First-principles data

Task: estimate the HSE06 result for AgHfNb [I4mm].
Answer: electronic density of states near the Fermi level (within about 0.2 eV) 0.396 states/eV per atom and average band velocity magnitude at E$_F$ 5.711 10⁵ m/s

Task: estimate the vdW-DF-cx result for AsNiTa$_2$ [P2$_1$/m].
Answer: electronic density of states near the Fermi level (within about 0.2 eV) 0.516 states/eV per atom

Task: estimate the PBEsol result for WRu2Co [R-3m] (on the lattice of WMo2Co).
Answer: electronic density of states near the Fermi level (within about 0.2 eV) 1.222 states/eV per atom, average band velocity magnitude at E$_F$ 3.486 10⁵ m/s, spin polarization P close to the Fermi level -29.68 % and largest local magnetic moment (spin contribution) 1.856 Bohr magnetons

Q: What does LDA give for CuRhZr$_4$ [Cmmm]?
A: The electronic density of states near the Fermi level (within about 0.2 eV) is 0.585 states/eV per atom.

Task: estimate the GAM result for CrIr [P4/mmm] (constrained to the VIr lattice).
Answer: electronic density of states near the Fermi level (within about 0.2 eV) 1.166 states/eV per atom, average band velocity magnitude at E$_F$ 4.343 10⁵ m/s, spin polarization P close to the Fermi level 23.60 %, arithmetic mean of the Voigt and Reuss shear moduli 129.6 GPa, Hill-averaged Young's modulus 289.1 GPa and stiffness matrix element C11 343.1 GPa

Task: estimate the r2SCAN+D4 result for LuAuSi [P-6m2] (+0.75% uniaxial strain along [0001]).
Answer: electronic density of states near the Fermi level (within about 0.2 eV) 0.239 states/eV per atom

Task: estimate the PBEsol result for AsAuSe [P2$_1$/m].
Answer: electronic density of states near the Fermi level (within about 0.2 eV) 0.367 states/eV per atom

Task: estimate the r2SCAN result for Se$_4$Te$_2$TiW$_2$ [P3m1].
Answer: electronic density of states near the Fermi level (within about 0.2 eV) 0.294 states/eV per atom

Q: What does LDA give for titanium diselenide (TiSe$_2$) [P6$_3$mc] (+1.6% biaxial strain parallel to (0001), zero out-of-plane strain) (remark: doubtful: the average over energy may be far from the value at the Fermi level itself, and can even change the other way)?
A: The electronic density of states near the Fermi level (within about 0.2 eV) is 0.356 states/eV per atom.

Q: What does optB86b-vdW give for CoGaV$_2$ [Immm] (shear strain of +1.12% between the [001] and [010] directions)?
A: The electronic density of states near the Fermi level (within about 0.2 eV) is 0.928 states/eV per atom and the average band velocity magnitude at E$_F$ is 2.487 10⁵ m/s.

Task: estimate the PBEsol result for Cu$_5$Ru [P4/mmm].
Answer: electronic density of states near the Fermi level (within about 0.2 eV) 0.619 states/eV per atom, arithmetic mean of the Voigt and Reuss shear moduli 64.48 GPa, Hill-averaged Young's modulus 173.9 GPa, stiffness matrix element C11 273.7 GPa, stiffness matrix element C12 155.0 GPa and stiffness matrix element C13 162.4 GPa

Task: estimate the r2SCAN result for NiPd$_2$Rh$_7$ [C2].
Answer: electronic density of states near the Fermi level (within about 0.2 eV) 1.347 states/eV per atom, spin polarization P close to the Fermi level -3.57 % and largest local magnetic moment (spin contribution) 0.963 Bohr magnetons

Task: estimate the LAK result for Ni2Pd2Si [Cmmm].
Answer: electronic density of states near the Fermi level (within about 0.2 eV) 0.634 states/eV per atom

Q: What does MS2 give for CGaNbTa [Pm]?
A: The electronic density of states near the Fermi level (within about 0.2 eV) is 0.344 states/eV per atom.

Q: What does LDA give for Ni$_2$PdPt$_2$Ru [P4/mmm] (+2% biaxial strain parallel to (001), zero out-of-plane strain)?
A: The electronic density of states near the Fermi level (within about 0.2 eV) is 1.663 states/eV per atom, the spin polarization P close to the Fermi level is -35.09 % and the largest local magnetic moment (spin contribution) is 0.500 Bohr magnetons.

Task: estimate the PBEsol+SOC result for mercury oxide (HgO) [Pm-3m].
Answer: electronic density of states near the Fermi level (within about 0.2 eV) 0.526 states/eV per atom and average band velocity magnitude at E$_F$ 1.818 10⁵ m/s

Task: estimate the HSE06 result for P$_2$Ru$_2$Y [P4/nmm].
Answer: electronic density of states near the Fermi level (within about 0.2 eV) 0.372 states/eV per atom

Task: estimate the r2SCAN result for Ba$_2$HgPt$_3$Sn$_4$ [P-4m2] (remark: doubtful).
Answer: electronic density of states near the Fermi level (within about 0.2 eV) 0.416 states/eV per atom

Task: estimate the WC result for CoCuInSb [P2/m] ([010] axis strained uniaxially by +0.8%).
Answer: electronic density of states near the Fermi level (within about 0.2 eV) 0.537 states/eV per atom

Task: estimate the rSCAN result for FeGeIr$_2$ [Fm-3m].
Answer: electronic density of states near the Fermi level (within about 0.2 eV) 1.010 states/eV per atom, average band velocity magnitude at E$_F$ 3.038 10⁵ m/s, spin polarization P close to the Fermi level -41.86 % and largest local magnetic moment (spin contribution) 3.190 Bohr magnetons

Task: estimate the PBEsol result for AgCa$_2$CuLa$_2$Pd$_2$ [Cm] (at 0.5 GPa).
Answer: electronic density of states near the Fermi level (within about 0.2 eV) 0.685 states/eV per atom

Q: What does PBEsol give for CaCoGe$_2$Ru [I-4m2] (under uniaxial strain of +2.4% in the [001] direction, other dimensions fixed)?
A: The electronic density of states near the Fermi level (within about 0.2 eV) is 0.620 states/eV per atom, the strain energy is 4.500 meV atom⁻¹ and the stress along the uniaxial loading direction (positive for tension) is 3.581 GPa.

Task: estimate the rSCAN result for Hf2IrSi2 [P4/mbm].
Answer: electronic density of states near the Fermi level (within about 0.2 eV) 0.378 states/eV per atom

Task: estimate the LAK result for CdSeSnTe [P4/mmm] (at 3 GPa).
Answer: electronic density of states near the Fermi level (within about 0.2 eV) 0.145 states/eV per atom